Calculated properties

Task: estimate the PW91 result for MoIrGe2 in P2_1, No. 4 (under biaxial strain of -0.8% in the (001) plane).
Answer: mean density of states in a window of roughly ±0.2 eV centred on EF 0.630 states/eV per atom

Task: estimate the GGA-PBE result for HfZrTi2N4 in Pmmm, No. 47 (under biaxial strain of +0.8% in the (010) plane).
Answer: mean density of states in a window of roughly ±0.2 eV centred on EF 0.422 states/eV per atom, total energy per atom referenced to zero strain 2.550 meV/atom and average in-plane stress (tensile positive) 4.765 GPa

Q: What does MS2 give for Re3Ir in I4/mmm, No. 139 (under biaxial strain of -1% in the (001) plane)?
A: The mean density of states in a window of roughly ±0.2 eV centred on EF is 0.720 states/eV per atom and the mean Fermi speed is 5.810 10⁵ m/s.

Task: estimate the SCAN result for γ-TiCu in P4/nmm.
Answer: mean density of states in a window of roughly ±0.2 eV centred on EF 0.561 states/eV per atom and mean Fermi speed 3.870 10⁵ m/s

Q: What does GGA-PBEsol give for PbSrRu2O6 in Fm-3m, No. 225 (pressurized to 1.5 GPa) (remark: doubtful: the k-mesh, or the interpolation on it, may be too coarse)?
A: The mean density of states in a window of roughly ±0.2 eV centred on EF is 0.508 states/eV per atom and the largest single-site spin moment (m_max) is 1.121 μ_B.

Q: What does GGA-PBEsol give for NbMoN2 in P-3m1 (+2% biaxial strain in the (0001) plane, other dimensions held)?
A: The mean density of states in a window of roughly ±0.2 eV centred on EF is 0.406 states/eV per atom, the mean Fermi speed is 5.760 10⁵ m/s, the total energy per atom referenced to zero strain is 18.49 meV/atom and the average in-plane stress (tensile positive) is 14.53 GPa.

Task: estimate the r²SCAN result for PtIn2 in Fm-3m, No. 225.
Answer: mean density of states in a window of roughly ±0.2 eV centred on EF 0.359 states/eV per atom and mean Fermi speed 12.00 10⁵ m/s

Task: estimate the GGA-PBE result for Be3CuO4 in Amm2, No. 38.
Answer: mean density of states in a window of roughly ±0.2 eV centred on EF 0.310 states/eV per atom, spin polarisation near the Fermi level -77.61 % and largest single-site spin moment (m_max) 0.574 μ_B

Q: What does GGA-PBEsol give for Ga4As3Bi in Pmm2, No. 25 (pressurized to 2 GPa)?
A: The mean density of states in a window of roughly ±0.2 eV centred on EF is 0.017 states/eV per atom.

Task: estimate the LDA (VWN) result for NbRe3 in P4/mmm.
Answer: mean density of states in a window of roughly ±0.2 eV centred on EF 0.902 states/eV per atom and mean Fermi speed 5.373 10⁵ m/s

Q: What does GGA-PBEsol give for Hf2Ge in I4/mcm, No. 140 ((100) in-plane biaxial strain of +3%, no out-of-plane cell relaxation)?
A: The mean density of states in a window of roughly ±0.2 eV centred on EF is 0.439 states/eV per atom, the total energy per atom referenced to zero strain is 33.99 meV/atom and the average in-plane stress (tensile positive) is 9.085 GPa.

Q: What does GGA-PBE give for copper(I) gallium oxide in R3m, No. 160 (pressurized to 6 GPa)?
A: The mean density of states in a window of roughly ±0.2 eV centred on EF is 0.368 states/eV per atom and the mean Fermi speed is 1.752 10⁵ m/s.